First-principles data

## ZrSe3 (P21/m)
HSE06+D3 results
formation energy from the elements: -1.26 eV per atom

## L12 LaSn3 (Pm-3m)
r²SCAN results
formation energy from the elements: -0.56 eV per atom
expt.: formation enthalpy -60.25 kcal/mol (AuCu3 type, 298 K, DTA)